tetragonal CaLiN (P4_2/mmc) by PET-MAD-S 1.6 (machine-learned potential) -> bulk modulus 67 GPa